Computed values

At the r2SCAN+rVV10 level, a surface Si atom (bonded to 3 N, and to N of the adsorbate; 0.2 Å below the adsorbate-free surface's top heavy atom; one of 2 alike) beside reacted SiH(NMe2)3 (split into C6H18N3Si (on N and Si) and H (on N)) on adsorbate-free β-Si3N4(0001) (surface coverage 0.67 nm⁻²) (remark: the surface is metastable, as it has a lower form; other products may be lower) shows a smallest bonded Si–N distance of 1.71 Å, a max. Si-N bond distance of 1.78 Å and a r(Si_surf–N_ads) of 1.80 Å.